Calculated properties

Formula & Case & Functional & Remark & Result \\
\hline
outward migration of carbon at the Al/Co-terminated (110) surface of CoAl & initial state: most stable subsurface site down to 2.15 Å, final state: most stable surface site, 1.5 C atoms nm⁻² & rev-vdW-DF2 + harmonic transition-state theory & not checked against measurements & common logarithm of the first-order rate constant (s⁻¹) at 200 °C 6.5; common logarithm of the first-order rate constant (s⁻¹) at 300 °C 7.6; common logarithm of the first-order rate constant (s⁻¹) at 400 °C 8.4 \\
H-terminated Si(100)-(2×1), one H per surface dimer atom & reaction Si-H* + SiH3Cl → Si-Cl* + SiH4, surface cell area 1.18 nm² & rev-vdW-DF2//r²SCAN+rVV10 & r2SCAN+rVV10 missed its lab check on barriers & activation barrier from the adsorbed state 1.60 eV; transition-state energy relative to the separated reactants 1.34 eV \\